DFT results

Ti$_2$W$_5$ (space group R$\bar{3}$m, #166) by r²SCAN → formation energy per atom -0.07 eV per atom
AlSiP3 (space group Pnma), (100) surface, 11.7 Å film by PBEsol+D3(BJ) (remark: doubtful: the gap is so narrow that the bands may be crossed or inverted) → calculated lowest direct bandgap 0.480 eV
HfV2P (space group Cmcm) by r²SCAN → volume per atom 14.8 A^3/atom
InAl$_3$As$_3$Sb (space group P3m1, #156) by PET-OMat-S (machine-learned potential) → volume per atom 26.6 A^3/atom
Ga$_2$B$_5$N$_6$P (space group R3m, #160) by LDA (remark: doubtful: it includes the strain energy of another functional's geometry) → formation energy per atom -0.74 eV per atom
Hf$_2$TeS$_3$Cl$_4$ (space group Cm, #8) by r²SCAN+D3(BJ) → formation energy per atom -1.59 eV per atom
BaMnPtO6 (space group P312) by r²SCAN+rVV10 → magnetic moment 0.11 μB per atom
NbPd$_8$ (space group I4/mmm, #139) by PBEsol → density of states within about 0.4 eV of the Fermi energy 0.818 states/eV per atom
Ta$_3$NbW$_4$ (space group Pmmm, #47) by PBEsol → density of states within about 0.4 eV of the Fermi energy 0.727 states/eV per atom
RbLiSnF$_6$ (space group P312, #149), neutral fluorine vacancy defect, 27-atom supercell by HSE06 → average outward movement of the atoms coordinating the defect site 0.116 Å, max. displacement of host atoms 0.372 Å
Ti2PtNiAl2 (space group P-6m2), neutral Al-on-Pt antisite, 36-atom cell by HSEsol → density of states within about 0.4 eV of the Fermi energy 0.529 states/eV per atom
Cu$_2$GeSSe$_2$ (space group Imm2, #44), (100) slab, 11.7 Å thick layer by BLYP → density of states within about 0.2 eV of the Fermi energy 0.444 states/eV per atom
Ti3TaNb3C7 (space group R3m) by rev-vdW-DF2 → density of states within about 0.4 eV of the Fermi energy 0.312 states/eV per atom
Ba2NH (space group P-3m1), (11-20) surface, 9.6 Å film by LDA → CBM depth below vacuum 1.35 eV
Mg$_3$Pb$_4$Se$_7$ (space group C2/m, #12), (110) slab, 8.0 Å thick layer by HSE12 → CBM depth below vacuum 2.85 eV
Y$_2$ScAu (space group Imm2, #44), (100) slab, 3.6 Å thick layer by r²SCAN → work function 3.00 eV